{"compound": "the aqueous oxidation of the Ge-H bond of GeH2(GeH3)-H (a cluster model of germanium) by peracetic acid", "system": "3 further explicit waters, etchant at 1 mol/L, one-step oxidation", "method": "ωB97M-V/SMD//B3LYP-D4", "remark": "this method missed its lab check; probably too high, as this functional overestimates saddles with a long O-O bond", "electronic energy of the transition state relative to the separated reactants (Ge-O forms, H-O forms, Ge-H breaks, O-O breaks and 2 H transfers) [kJ/mol]": 88.4}